Calculated properties

Within r²SCAN+U, orthorhombic langbeinite-type K2Co2(SO4)3 is found to have an electron effective mass mn* (density of states) of 18 mₑ, an effective density of states in the conduction band at 300 K of 2e+21 per cm³, an energy separation to the next conduction band of the same spin of 0.00 eV, a hole effective mass mp* of 47 mₑ, a m*_DOS,h of 14 mₑ and a VB effective density of states at 300 K of 1.3e+21 per cm³.
Within r²SCAN+rVV10, Li2TlAsBr6 (space group R-3) is found to have an electron effective mass mn* (density of states) of 2.1 mₑ, an effective density of states in the conduction band at 300 K of 7.4e+19 per cm³, a spacing of the two lowest CBs of 0.14 eV, a hole effective mass mp* of 0.58 mₑ, a m*_DOS,h of 0.55 mₑ and a VB effective density of states at 300 K of 1e+19 per cm³.
Within DFT-r2SCAN, Gd2GeWO8 (space group I-4) is found to have an electron effective mass mn* (density of states) of 3.9 mₑ, an effective density of states in the conduction band at 300 K of 1.9e+20 per cm³, an energy separation to the next conduction band of the same spin of 0.68 eV, an exchange splitting between the conduction band minima of the two spin channels of 0.03 eV, a hole effective mass mp* of 5.0 mₑ and a m*_DOS,h of 12 mₑ.
Within r²SCAN+U, CrTcF6 (space group C2/m) is found to have an electron effective mass mn* (density of states) of 1.9 mₑ, an effective density of states in the conduction band at 300 K of 6.8e+19 per cm³, an energy separation to the next conduction band of the same spin of 0.57 eV, an exchange splitting between the conduction band minima of the two spin channels of 0.97 eV, a hole effective mass mp* of 2.6 mₑ and a m*_DOS,h of 5.4 mₑ.
Rb2K2RuO4 (space group C2/m) was studied in DFT-r2SCAN, where its electron effective mass mn* (density of states) equals 15 mₑ, its effective density of states in the conduction band at 300 K equals 1.5e+21 per cm³, its energy separation to the next conduction band of the same spin equals 0.67 eV, its m*_DOS,h equals 19 mₑ, its VB effective density of states at 300 K equals 2.1e+21 per cm³ and its valence-band separation Ev1 − Ev2 within the VBM spin channel equals 0.00 eV.
Sr2DyCu2GaO7 (space group Ima2) was studied in DFT-r2SCAN, where its electron effective mass mn* (density of states) equals 2.1 mₑ, its effective density of states in the conduction band at 300 K equals 7.7e+19 per cm³, its energy separation to the next conduction band of the same spin equals 0.00 eV, its hole effective mass mp* equals 0.58 mₑ, its m*_DOS,h equals 2.3 mₑ and its VB effective density of states at 300 K equals 8.6e+19 per cm³.
Within r²SCAN+rVV10, Cs2KTlCl6 (space group Fm-3m) is found to have an electron effective mass mn* (density of states) of 0.61 mₑ, an effective density of states in the conduction band at 300 K of 1.2e+19 per cm³, a spacing of the two lowest CBs of 3.33 eV, a hole effective mass mp* of 3.5 mₑ, a m*_DOS,h of 13 mₑ and a VB effective density of states at 300 K of 1.2e+21 per cm³.
Within r²SCAN+rVV10, NHS2O4F2 (space group P2_1) is found to have an electron effective mass mn* (density of states) of 0.70 mₑ, an effective density of states in the conduction band at 300 K of 1.5e+19 per cm³, a spacing of the two lowest CBs of 0.96 eV, a hole effective mass mp* of 17 mₑ, a m*_DOS,h of 13 mₑ and a VB effective density of states at 300 K of 1.2e+21 per cm³.